First-principles data

Formula & Symmetry & Functional & Remark & Formation energy [eV atom⁻¹] \\
\hline
Y2Pt6Al & C2/m & r²SCAN+SOC & doubtful: it includes the strain energy of another functional's geometry & -1.12 \\
Sc4Au2AgGa & R-3m & PBEsol & - & -0.66 \\
Ca$_{2}$PbBr$_{6}$ & P-31m & r2SCAN & - & -2.01 \\
MnFe$_{11}$Ir$_{4}$ & Pm-3m & r2SCAN & - & -0.14 \\
chalcopyrite copper aluminum diselenide & I-42d & PET-OMAD-S (machine-learned potential) & - & -0.60 \\
HfTa$_{2}$NbN$_{4}$ & P3m1 & r²SCAN+SOC & doubtful: it includes the strain energy of another functional's geometry & -1.39 \\
CaV$_{2}$Ga$_{4}$ & I4/mmm & r2SCAN & - & -0.35 \\
ZrMnPt$_{2}$ & I-4m2 & r2SCAN & doubtful: it includes the strain energy of another functional's geometry & -0.92 \\